Calculated properties

DD-RSH-CAM gives a phosphorus vacancy (VP) in monoclinic AsP5 [Cm] (site 2a at 0.04 0 0.49) a (0/-) acceptor level above the valence band of 0.05 eV and a (0/-) acceptor level below the conduction band of 0.67 eV. r2SCAN+rVV10 predicts that the (10-10) face of hexagonal cadmium sulfide [P6_3mc] (terminated by half a plane of Cd2S2 over CdS) has an energy of filled surface states above the top of the valence band of 0.12 eV and a mean of the two principal surface stresses (tension positive) of 0.2 N/m. HSE06 gives Au-site Tb in rhombohedral K<sub>3</sub>Au<sub>3</sub>Sb<sub>2</sub> [R-3m] (remark: 4f levels left out) a (2+/+) double donor level above the valence band of 0.50 eV, a (2+/+) double donor level below the conduction band of 0.90 eV, a (+/0) donor level above the valence band of 1.18 eV and a (+/0) donor level below the conduction band of 0.21 eV. r2SCAN+rVV10 gives the (100) face of monoclinic C4H5CdN2O4P [P2_1/c] (terminated by H (out of CHN) over CN (out of CHN) and C2H2, from the bulk band edges) an electron affinity (EA) of 3.16 eV. HSE06 gives the (0001) face of trigonal AgMgAlF6 [P-31c] (terminated by half a plane of Ag over 3 F, from the bulk band edges) an ionisation energy of 6.79 eV. r2SCAN+U gives the (01-12) face of rhombohedral CaNi(CO3)2 [R-3] (terminated by C over O) a specific surface energy of 0.77 J/m^2. When BaTiO3 (phase not stated) is measured, the electron affinity is 3.82 eV (conduction band minimum relative to vacuum). HSE06 gives the (001) face of orthorhombic barium titanate [C222_1] (terminated by O (out of BaO3) over Ti, from the bulk band edges) an electron affinity (EA) of 5.53 eV. HSE06 gives a configurationally random alloy of Gd0.75La1.25O3 [Ia-3] a theoretical energy gap of 5.01 eV. r2SCAN predicts that the (102) surface of Al4C2SeS [I-4] (ending in Al over Al2C2SeS) has an averaged surface energy E_surf of 1.54 J/m^2, an energy of filled surface states above the top of the valence band of 1.24 eV and an isotropic part of the mean tensile surface stress of 0.0 N/m. r2SCAN with HSE06 band edges predicts that fluorine incorporated on the oxygen sublattice (FO) in tetragonal BaLa2PtO5 [P4/mbm] (site 2b at 0 0 0.5, in the growth that favours it most) has a ΔE_f(q = +1) with the Fermi energy at the VBM of -0.86 eV and a ΔE_f(q = -1) with the Fermi energy at the VBM of 5.28 eV. HSE06 predicts that a hafnium–vacancy defect pair (HfSi–VSi) in β-silicon nitride [P6_3/m] (remark: Hf_Si–v_Si(0) can rearrange into a lower defect; the host may rearrange around Hf_Si–v_Si(0); Hf_Si–v_Si can rearrange into a lower defect; v_Si can rearrange into a lower defect) has a pairing energy for p-type limit, E_F = E_v (positive means attraction) of 1.82 eV and a pairing energy for neutral pair from neutral constituents (positive means attraction) of 1.82 eV. r2SCAN predicts that a hole trapped by its own lattice distortion in shandite-type Co3InSnS2 (remark: no self-trapped carrier was found) has a polaron binding energy of 0.00 eV. r2SCAN gives a hole trapped by its own lattice distortion in perovskite potassium magnesium fluoride a polaron binding energy of 1.33 eV, an E_t − E_v of 4.05 eV, a lattice deformation energy of 2.72 eV and a migration barrier of 0.08 eV. HSE06 gives an iron–gallium defect pair (Fe(Ga)–Ga(i)) in gallium nitride (remark: Fe_Ga–Ga_i(+1) has rearranged away from the named sites; shallow levels aren't counted) a lowest stable net charge of 1 e. r2SCAN with HSE06 band edges predicts that nitrogen incorporated on the arsenic sublattice (NAs) in rhombohedral Ti2Ru3As2 [R3m] (site 3a at 0 0 0.25, in the growth that favours it most) (remark: further charges may be stable) has a defect formation energy at mid-gap of 4.10 eV. r2SCAN gives vacancy-mediated indium diffusion on the carbon sublattice in diamond-cubic carbon (2- charge state, unpaired electrons: 1) (remark: r2SCAN's barrier changed by -0.86 eV from the smaller supercell to the larger, so it may not be converged in the cell's size) an energy barrier for three-dimensional migration of 10.06 eV and a maximum saddle-point energy of jumps in which the solute moves of 10.06 eV. r2SCAN gives the (100) surface of half-Heusler ScNiSb [F-43m] (ending in half a plane of Ni over ScSb) a specific surface energy of 1.55 J/m^2. DD-RSH-CAM predicts that nitrogen incorporated on the oxygen sublattice (NO) in Ruddlesden-Popper SrLa2Al2O7 (site 4e at 0 0 0.3) (remark: further charges may be stable) has a (3+/0) transition level above the valence band of 2.04 eV, a (3+/0) transition level below the conduction band of 3.59 eV, a (0/-) acceptor level above the valence band of 2.81 eV and a (0/-) acceptor level below the conduction band of 2.82 eV. r2SCAN predicts that a configurationally random alloy of Pt0.367Mg0.633S [Fm-3m] (remark: The cell didn't keep the structure that is given, since its atoms moved up to 2.1 Å from their sites and it was strained by 6%, so its values are those of a distorted form) has a ΔH_f of -1.03 eV/atom. r2SCAN gives the (211) face of cubic MnGa4 [Im-3m] (terminated by 2 Ga over MnGa2 and, on the other side, terminated by MnGa2 over 2 Ga) an averaged surface energy E_surf of 1.23 J/m^2 and an isotropic part of the mean tensile surface stress of -0.4 N/m. r2SCAN with HSE06 band edges gives Mg on Ga's site in CuGaSeS [I212121] a (0/-) acceptor level above the valence band of 0.06 eV and a (0/-) acceptor level below the conduction band of 1.68 eV. r2SCAN+rVV10 with HSE06 band edges predicts that calcium incorporated on the cesium sublattice (CaCs) in anti-CdCl2-type cesium oxide [R-3m] has a (+/0) donor level above the valence band of 1.69 eV and a (+/0) donor level below the conduction band of 0.57 eV. HSE06 gives the hydrogen interstitial (H(i)) in rock-salt calcium selenide a (+/-) transition level above the valence band of 1.76 eV and a (+/-) transition level below the conduction band of 1.20 eV. r2SCAN+rVV10 gives the (150) face of orthorhombic Sr3Bi2O [Cmcm] (terminated by O over Bi) a Δz of surface O (positive away from the slab center) of -0.29 Å.